Computed values

According to r²SCAN+rVV10, BiSbO2Se (I4mm, #107) has an atomic volume of 18.1 Å3/atom.